Calculations on the (001) surface plane of Br$_{10}$NiY$_{6}$ (P$\bar{1}$) (thickness t = 8.3 Å) with DFT (PBEsol) yield an electron affinity χ of 3.40 eV. Calculations on a two-dimensional crystal of ordered Hf$_{0.25}$Zr$_{0.75}$S$_{2}$ (P2/m) (1 layer thick) with HSE06+D3(BJ) yield an electron affinity χ of 5.06 eV. Calculations on the (010) surface plane of AgNbRb$_{2}$S$_{4}$ (Fddd) (thickness t = 10.1 Å) with hybrid DFT (HSE06) yield an electron affinity χ of 3.11 eV. Calculations on the (110) surface of β-TaNO (P21/c) (10.5 Å film) with DFT (LDA) yield an electron affinity χ of 3.81 eV. Calculations on the (001) surface plane of BrCl$_{2}$LiMg (P2$_{1}$/m) (thickness t = 9.0 Å) with SG4 yield an electron affinity χ of 2.87 eV. With hybrid DFT (HSE06), we obtain for the (110) surface plane of monoclinic AlNbO$_{4}$ (C2/m) (thickness t = 7.2 Å) an electron affinity χ of 2.82 eV. With DFT (LDA), we obtain for the (010) surface plane of AsSY (Pnma) (thickness t = 3.8 Å) an electron affinity χ of 5.02 eV. With AM05, we obtain for a neutral missing oxygen atom (next to 1 Ni and 2 Pt) in a sheet of NiO$_{8}$Pt$_{3}$ (simulation box of 36 atoms) (remark: doubtful: the cell isn't fully relaxed) an electron affinity χ of 6.65 eV.